DFT results

Compound  Symmetry  Case  Functional  Result
CsHgSbSe3  Cmc21  +1% biaxial strain in the (100) plane  DFT (LDA)  unit cell dimension a 4.194 Å; b lattice parameter 15.39 Å; c lattice constant 11.21 Å; theoretical density 6.350 g cm⁻³; average nearest-neighbor distance 2.777 Å; shortest Cs–neighbor distance in the first coordination shell 3.533 Å
Pd5CdAs  P4/mmm  -  DFT-PBEsol  D(E) averaged from about 0.2 eV below to about 0.2 eV above E_F 0.374 states/eV per atom